{"formula": "bond scission of adsorbed COOH that gives CO2* and H* on copper (111)", "xc": "RPBE//rev-vdW-DF2", "activation barrier relative to the adsorbed reactant [eV]": 1.30}
{"formula": "α-Al2O3", "case": "O interstitial, total magnetization (μB): 2 for q = +2, 1 for q = +1", "xc": "HSE06", "remark": "the same atoms are lower as another defect; the spin is unsure", "(2+/+) thermodynamic transition level above the valence band edge [eV]": 0.12, "(2+/+) thermodynamic transition level below the conduction band edge [eV]": 8.00}
{"formula": "Ta/N co-substituted tetragonal Hf0.5Zr0.5O2 of space group P42/nmc, with Ta on 6.25% of cation sites and N on 3.12% of anion sites", "case": "zero external stress, random alloy modelled by one Hf15Zr15Ta2O62N2 SQS", "xc": "r2SCAN+rVV10", "remark": "not checked against measurements", "computed energy band gap (counting any defect levels) [eV]": 4.27}
{"formula": "one added water molecule (whole or as two hydroxyls) in amorphous In-Zn oxide (In:Zn = 2:1)", "case": "at a site beside a void where it rests at charge 0 as two hydroxyls, with O bonded to In at 2.19 Å, In at 2.22 Å, In at 2.29 Å, and O bonded to In at 2.14 Å, In at 2.22 Å, In at 2.50 Å", "xc": "r2SCAN", "remark": "a learned potential made the glass; not checked against measurements, and a related check on crystals missed; one site in one model", "E_2OH − E_molecule [eV]": -0.32}
{"formula": "reaction Co(acac)3(g) + AlH3(N(CH3)3)(g) → CoAl(s) + 11/2 C2H4(g) + HCN(g) + 6 CO(g) + 5 H2(g)", "case": "acac: acetylacetonate", "xc": "r2SCAN+rVV10//rev-vdW-DF2", "remark": "this method missed its lab check, putting depositions too far uphill", "E_elec(products) − E_elec(reactants) [eV]": 14.71, "ΔrG at 200 °C, pi = 1 bar for every gas [eV]": 1.87, "ΔrG at 300 °C, pi = 1 bar for every gas [eV]": -0.45, "ΔrG at 400 °C, pi = 1 bar for every gas [eV]": -2.76}
{"formula": "a C dangling bond (backed by three Si) near the interface of SiO2 on the polar faces of 4H-SiC (model 4)", "case": "1.0 Å into the 4H-SiC from interface 2, the C face, (000-1), of 4H-SiC against SiO2", "xc": "r2SCAN", "remark": "one site in one model; shallow levels aren't counted", "stable charge state q at EF = EV (4H-SiC) [e]": 0.00, "most stable charge state when EF lies at the CBM of 4H-SiC [e]": -1}
{"formula": "cubic BAs", "case": "interstitial Mg atom, defects of charge +2, ignoring scattering from mobile carriers", "xc": "HSE06 (partly with r2SCAN force constants) + T-matrix and Boltzmann transport", "remark": "the same calculation in r2SCAN missed its lab check on dopants that give free carriers; from a small supercell, whose images affect the defect strongly", "defect concentration nd that lowers κL by 10% at room temperature [cm⁻³]": 3.9e+17, "defect concentration nd that lowers κL by 50% at room temperature [cm⁻³]": 4.5e+18}
{"formula": "the reaction NH3* + O* → NH2* + OH* on Al/Ir-terminated IrAl(110)", "xc": "RPBE//rev-vdW-DF2", "remark": "the saddle has no imaginary mode on a rigid slab", "transition-state energy relative to the separately adsorbed reactants [eV]": 0.92}
{"formula": "ZrAl3-type TlPd3", "sg": "I4/mmm", "case": "r2SCAN-optimized geometry", "xc": "r2SCAN with spin–orbit coupling", "⟨vF⟩ [×10⁵ m/s]": 4.88}
{"formula": "gaseous BFBr2⁺", "case": "doublet, cation of: dibromofluoroborane", "xc": "ωB97X-D3(BJ)", "boron–fluorine distance [Å]": 1.273, "r(B-Br) (center to ligand) [Å]": 1.911, "θ(Br–B–Br) [deg]": 98, "Br–B–F angle [deg]": 131}
{"formula": "a-Ga-Zn-O (cation ratio Ga:Zn = 1:5)", "case": "Ga atom (bonded to 4 O; 3.88 Å from the defect) at an O vacancy holding one H (charge -1; as H on metal; the missing O was bonded to 4 Zn; nearest metals Zn at 1.4 Å, Zn at 1.6 Å, Zn at 1.8 Å, Zn at 2.2 Å and Zn at 3.6 Å)", "xc": "r2SCAN", "remark": "not checked against measurements; a learned potential made the glass; metals trap two of the electrons, and in HSE06 such forms are almost never as stable as charge +1; without the cell's charged background, about 0.2 eV higher per unit of positive charge; with the core hole its sign may differ", "initial-state Ga 1s core-level binding energy shift relative to the Ga average in the defect-free film [eV]": 0.09, "initial-state gallium 1s core-electron binding energy minus that of the same atom without the defect [eV]": -0.04}
{"formula": "electron-induced dipolar dissociation of gaseous CF3CH2OH into H⁻ and CF3CHOH⁺", "case": "parent molecule: 2,2,2-trifluoroethanol", "xc": "CCSD(T)//ωB97X-D3(BJ)", "remark": "not checked against measurements", "minimum energy thermochemically required for the reaction at 0 K [eV]": 11.57}
{"formula": "aqueous conversion of [Si(C4H4O6)(OH)3]⁻ (trigonal bipyramidal, singlet, ligand bound by 1 alcohol O and 1 carboxyl O, protonated at alcohol O and carboxyl O) to [Si(C4H3O6)(OH)2]⁻ (tetrahedral, singlet, ligand bound by 1 alcohol O and 1 carboxyl O, protonated at alcohol O)", "case": "balanced by liquid water; ligand, in any protonation state: L-tartrate", "xc": "LC-ωPBE-D3(BJ)/SMD//B3LYP-D4 with no outer waters", "remark": "not checked against measurements", "standard Gibbs energy change at 25 °C [kJ/mol]": 17.5}
{"formula": "nitrided SiO2 on Si(110)", "case": "mean line of the regular Si atoms inside the Si in a stack", "xc": "PBEsol on HSE06 geometries", "remark": "one small model of the interface; the frozen core made Si's shifts 12% too large in test molecules", "spread (standard deviation) of initial-state 2p core-level shifts among silicon atoms [eV]": 0.04}
{"formula": "adsorbate-free Ge(100) with p(2×2) dimer buckling", "case": "PH3 adsorbed, 1.28 nm² surface unit cell", "xc": "transition-state theory on optB88-vdW//r2SCAN+rVV10", "remark": "not checked against measurements", "activation energy for molecular desorption from the Arrhenius equation at 250 °C [eV]": 0.73, "base-10 logarithm of the rate constant for desorption of the intact molecule in s⁻¹ at 150 °C": 6.6, "base-10 logarithm of the rate constant for desorption of the intact molecule in s⁻¹ at 250 °C": 8.3, "base-10 logarithm of the rate constant for desorption of the intact molecule in s⁻¹ at 350 °C": 9.4, "base-10 logarithm of the rate constant for desorption of the intact molecule in s⁻¹ at 450 °C": 10.2}
{"formula": "Al in fcc Ir (at the Σ5 (001) twist GB)", "case": "sitting substitutionally on Ir positions, solute excess counted as 2.71 solute atoms per nm²", "xc": "PBEsol with spin–orbit coupling + Landauer transport", "remark": "the same calculation in r2SCAN missed its lab check on pure metals' clean boundaries; may not be converged", "added area-specific resistance vs. the undoped boundary [fΩ m²]": 0.119, "RA product [fΩ m²]": 0.730, "mean electron reflection probability [%]": 58.4, "Landauer conductance per unit area [×10¹⁵ S/m²]": 0.7998}